Calculated properties

crystal; case; functional; remark; result
θ-CuAl2(101) (Al/Cu termination) with a CH3C adlayer; A = 1.41 nm²; RPBE//rev-vdW-DF2; "not checked against measurements; the surface itself rearranges; at best metastable in rev-vdW-DF2"; average formation energy per adsorbate at a coverage of 7.1 nm⁻², relative to gas-phase CH4 and H2 3.05 eV
an adlayer of CN on Rh(100); 1.16 nm² cell; r2SCAN+rVV10//rev-vdW-DF2; -; "average formation energy per adsorbate at a coverage of 0.9 nm⁻², relative to gas-phase CH4, NH3 and H2 1.53 eV; average formation energy per adsorbate at a coverage of 3.4 nm⁻², relative to gas-phase CH4, NH3 and H2 1.58 eV; average formation energy per adsorbate at a coverage of 5.2 nm⁻², relative to gas-phase CH4, NH3 and H2 1.68 eV; average formation energy per adsorbate at a coverage of 6.9 nm⁻², relative to gas-phase CH4, NH3 and H2 1.81 eV; average formation energy per adsorbate at a coverage of 8.6 nm⁻², relative to gas-phase CH4, NH3 and H2 2.31 eV; average formation energy per adsorbate at a coverage of 10.3 nm⁻², relative to gas-phase CH4, NH3 and H2 2.61 eV"